Simulation summary

[HSEsol] Ti3Si (Pm-3m): calculated VBM–CBM gap = 0.0 eV
[DFT (LDA)] HgZnS2 (P3m1): wavenumber of the lowest-lying optical phonon at the Brillouin zone centre (negative if imaginary) = 38.91 cm-1